Calculated properties

Sc₃InN₄ (Pmmm, No. 47) | DFT-r2SCAN | energy of formation -1.62 eV per atom
In, (110) film, about 10 Å thick | DFT-PBEsol | density of states within about 0.2 eV of the Fermi level 0.467 states/eV per atom
cuprite Cu₂O, N(O) center, doped with 12.5% nitrogen | DFT-PBEsol | lattice constant a 4.225 Å | mean distance from the doped site to its 4 nearest neighbours 1.792 Å | change in volume per atom -0.496 %
HfTiGe₂ (Amm2, No. 38) | DFT (LDA) | lowest optical phonon at the zone centre (negative if imaginary) 49.66 cm⁻¹
rock-salt ScN, neutral V(N) center, 54-atom host supercell, Sc-rich regime | DFT-PBE (remark: doubtful: it includes the strain energy of another functional's geometry) | defect formation energy -0.65 eV
LuOs2 (P63/mmc) | DFT-r2SCAN | density of states within about 0.4 eV of the Fermi level 0.852 states/eV per atom
(010) FeNiB₂ surface (P2₁/m, No. 11), t_film = 9.0 Å | DFT-PBEsol (remark: doubtful) | mean distance to the nearest neighbour 1.920 Å | distance between the film's outermost nuclei 7.449 Å | shortest distance between two atoms 1.757 Å
PtCu2 (P21/m), (010) surface, 5.4 Å film | MEAM (force field) | surface energy 1.77 J/m²
(112̄0) ScInAlN₃ surface (P3m1, No. 156), t_film = 9.4 Å | DFT-PBE | electron affinity 4.13 eV
Li3Sb (Fm-3m), neutral H interstitial, 32-atom cell, Sb-rich | PET-OMat-S (machine-learned potential) | defect formation energy 0.96 eV
ScInN2 (P4/mmm) | DFT-PBE | energy of formation -0.73 eV per atom
In3Al3Ga2As8 (Pm) | DFT (LDA) | hole mass (harmonic mean over directions) 0.101 m_e | energy of mixing from In3Ga5As8 and In3Al5As8 in the Amm2 structure 0.209 meV/atom
(001) S-phase MgCuAl₂ surface, t_film = 3.5 Å | DFT-r2SCAN | work function 4.17 eV
LiCuAg₆O₄ (C2, No. 5), Cl(O) center, 1 of 8 replaced | DFT-PBE (remark: doubtful) | substitution energy 0.82 eV
ZrSnS₄ (P2/m, No. 10), two-dimensional crystal, layer number N = 1 | DFT (LDA) | calculated smallest direct gap 0.721 eV
CdBiO₂Cl (P2₁/m, No. 11) | HSE06@PBE | calculated smallest direct gap 4.165 eV